Simulation summary

compound	symmetry	case	functional	remark	result
barium carbonate (BaCO₃)	Pmmn	C and O on each other's sites, charge: 0	r²SCAN	-	swap energy ΔE_swap for two nearby atoms 9.71 eV
calcium zinc oxysulfide (CaZnOS)	P6₃mc	self-trapped hole	r²SCAN	no self-trapped carrier was found	trapping energy E_trap 0.00 eV
CaV2O5	Pmmn	-	r2SCAN+U	-	energy above the convex hull 0.0 meV atom⁻¹; density 3.69 g/cm^3
ilmenite-type zinc metagermanate	R-3	Hᵢ, growth conditions most conducive to defect formation	r2SCAN with HSE06 band edges	-	formation energy at the VBM for charge state +1 -1.97 eV; formation energy at the VBM for charge state 0 2.43 eV
C8H11NO7	P-1	(1-10) surface, ending in HO over O	r2SCAN+rVV10	-	isotropic part of the surface stress tensor (positive for tension) 0.0 N/m
HgIn₄As₄Se	R3m	Sn_In, 3a site, fractional coordinates 0, 0, 0.4, growth limit where the defect forms most readily	r2SCAN+rVV10 with HSE06 band edges	Its formation energy is below zero at every Fermi level, so either the crystal takes up this defect in bulk, or a competing phase that would limit it isn't listed	defect formation energy at mid-gap -0.34 eV
AgInGeTe₄	I-4	Sb_Ge, growth conditions most conducive to defect formation	r2SCAN+rVV10 with HSE06 band edges	further charges may be stable	defect formation energy at mid-gap 0.92 eV
Al₀.₁₁₇Ga₀.₈₈₃N	P6₃mc	random alloy	HSE06	-	calculated VBM–CBM gap 3.46 eV